crystal; symmetry; system; theory; remark; result; observed
Ga5AlN6; C222; neutral gallium vacancy (V_Ga) (site 1 of 3), 24-atom host supercell; LDA; doubtful: the cell, or its vacuum, may be too small for this result; "calculated widest gap near the Fermi level 1.524 eV; calculated gap between filled and empty levels 0.000 eV"; -
Mg2V2O7; C2/c; neutral oxygen vacancy (Vac_O) (site 1 of 4), 44-atom host supercell; HSE06; -; "calculated widest gap near the Fermi level 2.893 eV; calculated gap between filled and empty levels 2.893 eV"; -
Ga2AlP2As; Pmm2; -; HSE06; -; "calculated widest gap near the Fermi level 1.982 eV; calculated gap between filled and empty levels 1.982 eV"; -
In2GaP2Sb; Imm2; germanium-for-gallium substitution (Ge_Ga), 1 out of 5; r2SCAN+rVV10; -; "calculated widest gap near the Fermi level 0.641 eV; calculated gap between filled and empty levels 0.000 eV"; -
ScIn2AlN4; Amm2; -; MS-B86bl; -; "calculated widest gap near the Fermi level 1.381 eV; calculated gap between filled and empty levels 1.381 eV"; -
Ag3AsS4; Pmn21; -; PBEsol; -; "calculated widest gap near the Fermi level 0.832 eV; calculated gap between filled and empty levels 0.243 eV"; -
Ga5AlNP5; Pm; neutral Li interstitial, 24-atom cell; HSE06; -; "calculated widest gap near the Fermi level 0.730 eV; calculated gap between filled and empty levels 0.000 eV"; -
La2GeS5; Pbam; neutral S interstitial, 32-atom cell; M06-2X; -; "calculated widest gap near the Fermi level 2.845 eV; calculated gap between filled and empty levels 2.845 eV"; -
Ga3Al3As5Sb; Pm; Pb substituting for Al (site 1 of 3), 1 in 12; HSE06; -; "calculated widest gap near the Fermi level 0.739 eV; calculated gap between filled and empty levels 0.000 eV"; -
NaBS2; R-3c; oxygen-for-sulfur substitution (O_S) (2-fold site), 1 out of 24; r2SCAN; -; "calculated widest gap near the Fermi level 2.890 eV; calculated gap between filled and empty levels 2.890 eV"; -
HfZrS2Se2; P3m1; iodine-for-selenium substitution (I_Se) (site 4 of 4), 1 out of 16; r2SCAN+D3(BJ); -; "calculated widest gap near the Fermi level 0.710 eV; calculated gap between filled and empty levels 0.000 eV"; -
2H delafossite CuAlO2; -; titanium-for-aluminum substitution (Ti_Al), 1 out of 18; PBEsol; -; "calculated widest gap near the Fermi level 1.752 eV; calculated gap between filled and empty levels 0.036 eV"; -
Ba2HfTe4; P21/m; neutral Hf vacancy, 28-atom cell; PBEsol; -; "calculated widest gap near the Fermi level 1.163 eV; calculated gap between filled and empty levels 0.000 eV"; -
LiMnBO3; P-6; -; HSE06; not the ground state; "calculated widest gap near the Fermi level 3.877 eV; calculated gap between filled and empty levels 3.877 eV; largest spin moment on one atom 4.347 μB"; -
RbIrTe2; R-3m; cobalt-for-iridium substitution (Co_Ir), 1 out of 7; HSE06; -; "calculated widest gap near the Fermi level 1.445 eV; calculated gap between filled and empty levels 1.445 eV"; -
paraelectric SbSI; Pnma; neutral Sb interstitial, 24-atom cell; HSE06+D3(BJ); -; "calculated widest gap near the Fermi level 0.857 eV; calculated gap between filled and empty levels 0.000 eV"; undoped SbSI (paraelectric, Pnma): optical gap = 1.95 eV (300 K, optical absorption edge)
Mg3Sn2ZnO6; Pm; Sb substituting for Sn (site 1 of 2), 1 in 4; r2SCAN; -; "calculated widest gap near the Fermi level 0.960 eV; calculated gap between filled and empty levels 0.000 eV"; -
KGa3; F222; tin-for-gallium substitution (Sn_Ga) (5-fold site), 1 out of 18; HSE06; doubtful: the k-points may have missed a band edge, or a crossing of bands; calculated widest gap near the Fermi level 0.324 eV; -
Sc3In2Al3N8; P3m1; neutral indium vacancy (V_In) (site 2 of 2), 48-atom host supercell; DD-r2SCANH; doubtful; calculated widest gap near the Fermi level 1.525 eV; -
Ga5Al3As8; P-4m2; -; HISS; -; "calculated widest gap near the Fermi level 2.212 eV; calculated gap between filled and empty levels 2.212 eV"; -
Zr2TiGeO8; C2/m; neutral zirconium vacancy (V_Zr), 36-atom host supercell; TASK; doubtful; calculated widest gap near the Fermi level 2.406 eV; -
LuScCu2O2Se2; P4mm; neutral interstitial hydrogen (H_i), 32-atom host supercell; HSE06; doubtful: a missing or small moment may come from starting with too little spin, or none; "calculated widest gap near the Fermi level 1.603 eV; calculated gap between filled and empty levels 0.000 eV"; -
6H-SiC; -; gold-for-silicon substitution (Au_Si) (site 3 of 3), 1 out of 24; HSE06; -; "calculated widest gap near the Fermi level 0.961 eV; calculated gap between filled and empty levels 0.000 eV"; undoped SiC (6H, P63mc): band gap = 3.0 eV (298 K)
Hf2Pt2S3Se5; P3m1; -; r2SCAN+D3(BJ); -; "calculated widest gap near the Fermi level 0.447 eV; calculated gap between filled and empty levels 0.447 eV"; -